## Ru2RhCo5 (#156)
r²SCAN results
remark: doubtful: it includes the strain energy of another functional's geometry
ΔE_f: 0.14 eV/atom

## thortveitite (Sc2Si2O7) (C2/m), V substituting for Sc, 1 in 8
HSE06 results
computed largest energy gap near the Fermi level: 3.485 eV
computed energy separation between the highest filled and lowest empty states: 3.485 eV
total spin magnetic moment of the cell: 2 Bohr magnetons
largest local magnetic moment (spin contribution): 1.698 Bohr magnetons

## AuAgIn4 (#123), (1 0 1)-oriented surface, thickness t = 11.3 Å
HSE06 results
D(E) averaged from about 0.2 eV below to about 0.2 eV above E_F: 0.419 states/eV per atom

## GdTlSe2 (#166)
HSE06 results
computed band gap E_g: 1.37 eV